r2SCAN+rVV10 run on ZrTi3N4O2 (Cm, #8) (remark: doubtful: the cell and its end members may not have kept one structure) finished: energy of mixing from Ti2N2O and Zr2N2O in the C2/m structure = -6.381 meV/atom